gaseous MoCp(OMe), name: (cyclopentadienyl)(methoxo)molybdenum
functional: r2SCAN-D4//ωB97X-D3(BJ)
remark: not checked against measurements
ionization energy without geometry relaxation: 6.03 eV
AIE: 5.85 eV
EA_v: 0.30 eV
adiabatic electron affinity (EA_a): 0.36 eV
vertical detachment energy of the anion: 0.33 eV

gaseous AlMe3(NHMe2), name: (dimethylamine)trimethylaluminium
functional: r2SCAN-D4//ωB97X-D3(BJ)
remark: not checked against measurements
ionization energy without geometry relaxation: 8.41 eV
AIE: 7.62 eV

gaseous Fe(C4H6)(CO), name: (butadiene)(carbonyl)iron
functional: PBE0-D3(BJ)//ωB97X-D3(BJ)
remark: not checked against measurements
ionization energy without geometry relaxation: 7.09 eV
AIE: 6.56 eV
EA_v: 0.45 eV
vertical detachment energy of the anion: 1.63 eV

gaseous Te(SiH3)2, name: bis(silyl)tellurium
functional: ωB97M-V//ωB97X-D3(BJ)
remark: not checked against measurements
ionization energy without geometry relaxation: 8.48 eV
AIE: 8.18 eV
adiabatic electron affinity (EA_a): 0.25 eV
vertical detachment energy of the anion: 1.76 eV

gaseous SnF3(OH), name: trifluoro(hydroxo)tin
functional: r2SCAN-D4//ωB97X-D3(BJ)
remark: not checked against measurements
ionization energy without geometry relaxation: 12.77 eV
AIE: 11.94 eV
EA_v: 1.12 eV
adiabatic electron affinity (EA_a): 2.19 eV
vertical detachment energy of the anion: 3.61 eV

gaseous Rh(OMe), name: methoxorhodium
functional: CCSD(T)//ωB97X-D3(BJ)
remark: not checked against measurements
ionization energy without geometry relaxation: 7.97 eV
adiabatic ionization energy (rearranged cation): 6.94 eV
EA_v: 1.03 eV

gaseous HfCpMe2, name: (cyclopentadienyl)dimethylhafnium
functional: CCSD(T)//ωB97X-D3(BJ)
remark: not checked against measurements
ionization energy without geometry relaxation: 6.22 eV
AIE: 6.00 eV
EA_v: 0.39 eV
adiabatic electron affinity (EA_a): 0.48 eV
vertical detachment energy of the anion: 0.50 eV

gaseous MoF2Cl, name: chlorodifluoromolybdenum
functional: r2SCAN-D4//ωB97X-D3(BJ)
remark: not checked against measurements
ionization energy without geometry relaxation: 9.36 eV
AIE: 9.04 eV
EA_v: 1.07 eV
adiabatic electron affinity (EA_a): 1.61 eV
vertical detachment energy of the anion: 2.55 eV

gaseous TiHF3, name: trifluorohydridotitanium
functional: r2SCAN-D4//ωB97X-D3(BJ)
remark: not checked against measurements
ionization energy without geometry relaxation: 12.09 eV
adiabatic ionization energy (rearranged cation): 9.78 eV
EA_v: 0.58 eV
adiabatic electron affinity (EA_a): 1.22 eV
vertical detachment energy of the anion: 1.83 eV

gaseous Al(GeH3)Cl2, name: dichloro(germyl)aluminium
functional: r2SCAN-D4//ωB97X-D3(BJ)
remark: not checked against measurements
ionization energy without geometry relaxation: 10.03 eV
AIE: 9.23 eV
EA_v: 0.40 eV
adiabatic electron affinity (EA_a): 1.42 eV
vertical detachment energy of the anion: 2.36 eV

gaseous AlH(NHtBu), name: (tert-butylamido)hydridoaluminium
functional: PBE0-D3(BJ)//ωB97X-D3(BJ)
remark: not checked against measurements
ionization energy without geometry relaxation: 7.46 eV
AIE: 6.24 eV
EA_v: 0.54 eV
adiabatic electron affinity (EA_a): 0.93 eV
vertical detachment energy of the anion: 1.25 eV

gaseous Ga(NEtMe)3, name: tris(ethylmethylamido)gallium
functional: B2GP-PLYP-D3(BJ)//ωB97X-D3(BJ)
ionization energy without geometry relaxation: 7.54 eV

gaseous GaH2F, name: fluorodihydridogallium
functional: PBE0-D3(BJ)//ωB97X-D3(BJ)
ionization energy without geometry relaxation: 11.55 eV

gaseous Sn(OtBu)4, name: tetrakis(tert-butoxo)tin
functional: r2SCAN-D4//ωB97X-D3(BJ)
remark: not checked against measurements
ionization energy without geometry relaxation: 8.33 eV
adiabatic ionization energy (rearranged cation): 8.02 eV
adiabatic electron affinity (EA_a): 1.12 eV
vertical detachment energy of the anion: 2.32 eV

gaseous SnCl(OH), name: chloro(hydroxo)tin
functional: PBE0-D3(BJ)//ωB97X-D3(BJ)
remark: not checked against measurements
ionization energy without geometry relaxation: 10.11 eV
AIE: 9.65 eV
EA_v: 0.87 eV
adiabatic electron affinity (EA_a): 1.09 eV
vertical detachment energy of the anion: 1.22 eV

gaseous PtCl, name: platinum monochloride
functional: r2SCAN-D4//ωB97X-D3(BJ)
remark: not checked against measurements
ionization energy without geometry relaxation: 9.45 eV

gaseous SiCl(NH3), name: amminechlorosilicon
functional: PBE0-D3(BJ)//ωB97X-D3(BJ)
remark: not checked against measurements
ionization energy without geometry relaxation: 6.43 eV
AIE: 6.28 eV
electron affinity (adiabatic, anion in loosely held pieces): 0.59 eV
VDE of the anionic complex of weakly interacting fragments: 1.70 eV

gaseous Ni(NH2)2, name: diamidonickel
functional: CCSD(T)//ωB97X-D3(BJ)
remark: not checked against measurements
ionization energy without geometry relaxation: 8.37 eV
EA_v: 1.38 eV

gaseous CF2ClI, name: chlorodifluoroiodomethane
functional: B2GP-PLYP-D3(BJ)//ωB97X-D3(BJ)
ionization energy without geometry relaxation: 10.18 eV
AIE: 10.03 eV

gaseous Hf(NH2)4, name: tetraamidohafnium
functional: CCSD(T)//ωB97X-D3(BJ)
remark: not checked against measurements
ionization energy without geometry relaxation: 9.06 eV
AIE: 8.33 eV

gaseous AlS, name: aluminium monosulfide
functional: ωB97M-V//ωB97X-D3(BJ)
remark: not checked against measurements
ionization energy without geometry relaxation: 9.20 eV
AIE: 8.99 eV
EA_v: 2.62 eV
adiabatic electron affinity (EA_a): 2.67 eV
vertical detachment energy of the anion: 2.69 eV

gaseous Ti(NH2), name: amidotitanium
functional: r2SCAN-D4//ωB97X-D3(BJ)
remark: not checked against measurements
ionization energy without geometry relaxation: 6.42 eV
AIE: 6.40 eV
EA_v: 0.47 eV
adiabatic electron affinity (EA_a): 0.48 eV
vertical detachment energy of the anion: 0.49 eV

gaseous TaO2H, name: hydridodioxotantalum
functional: PBE0-D3(BJ)//ωB97X-D3(BJ)
remark: not checked against measurements
ionization energy without geometry relaxation: 10.48 eV
adiabatic ionization energy (rearranged cation): 7.84 eV
EA_v: 2.11 eV
adiabatic electron affinity (EA_a): 2.20 eV
vertical detachment energy of the anion: 2.45 eV

gaseous ZnEt2(NCMe), name: (acetonitrile)diethylzinc
functional: B2GP-PLYP-D3(BJ)//ωB97X-D3(BJ)
remark: not checked against measurements
ionization energy without geometry relaxation: 7.77 eV
AIE: 6.96 eV

gaseous Zn(NMe2)2, name: bis(dimethylamido)zinc
functional: r2SCAN-D4//ωB97X-D3(BJ)
remark: not checked against measurements
ionization energy without geometry relaxation: 7.06 eV
AIE: 6.76 eV

gaseous ZrO(OH)2, name: dihydroxooxozirconium
functional: PBE0-D3(BJ)//ωB97X-D3(BJ)
remark: not checked against measurements
ionization energy without geometry relaxation: 10.34 eV
AIE: 9.24 eV
EA_v: 0.95 eV
adiabatic electron affinity (EA_a): 1.12 eV
vertical detachment energy of the anion: 1.23 eV

gaseous TiCl3(NHtBu), name: (tert-butylamido)trichlorotitanium
functional: ωB97M-V//ωB97X-D3(BJ)
remark: not checked against measurements
ionization energy without geometry relaxation: 9.57 eV
EA_v: 1.83 eV
adiabatic electron affinity (EA_a): 2.40 eV
vertical detachment energy of the anion: 2.82 eV

gaseous ZnEt(CF3), name: ethyl(trifluoromethyl)zinc
functional: r2SCAN-D4//ωB97X-D3(BJ)
remark: this method's mean absolute error is over its lab check's limit
ionization energy without geometry relaxation: 9.41 eV

gaseous Zr(CF3)(OMe)3, name: trimethoxo(trifluoromethyl)zirconium
functional: ωB97M-V//ωB97X-D3(BJ)
remark: not checked against measurements
ionization energy without geometry relaxation: 9.97 eV
adiabatic ionization energy (rearranged cation): 8.61 eV
adiabatic electron affinity (EA_a): 0.29 eV
vertical detachment energy of the anion: 1.34 eV

gaseous Sn(acac), name: (acetylacetonato)tin
functional: PBE0-D3(BJ)//ωB97X-D3(BJ)
remark: not checked against measurements
ionization energy without geometry relaxation: 5.79 eV
AIE: 5.62 eV
EA_v: 0.16 eV

gaseous Ru(allyl)Br, name: (allyl)bromoruthenium
functional: r2SCAN-D4//ωB97X-D3(BJ)
remark: not checked against measurements
ionization energy without geometry relaxation: 7.93 eV
EA_v: 1.55 eV
adiabatic electron affinity (EA_a): 1.67 eV
vertical detachment energy of the anion: 1.73 eV

gaseous AlF2Br, name: bromodifluoroaluminium
functional: PBE0-D3(BJ)//ωB97X-D3(BJ)
ionization energy without geometry relaxation: 11.75 eV
AIE: 11.26 eV